First-principles data

rhombohedral ordered CdSe$_{0.5}$Te$_{0.5}$ (R3m, #160), (0001) in-plane biaxial strain of +2%; PBE; calculated VBM–CBM gap 0.2 eV
orthorhombic Fe-Pt-Ni compound FePtNi$_2$ (Pmmm, #47), (001) in-plane biaxial strain of -0.8%; EAM (force field); strain-induced change in total energy 1.446 meV atom⁻¹; average in-plane stress (σ$_{xx}$ + σ$_{yy}$)/2 (tensile > 0) -2.523 GPa
trigonal TaMoS$_3$Te (P3m1, #156); r2SCAN+rVV10; formation energy per atom -0.9 eV atom⁻¹
monoclinic ordered LuGa$_{0.5}$Al$_{0.5}$O$_3$ (C2/m, #12); LDA; formation energy per atom -3.4 eV atom⁻¹